Formula, Symmetry, Functional, Remark, Net moment [μB per atom]
Ti4Co16CuNi3, P-43m, r2SCAN, doubtful, 1.00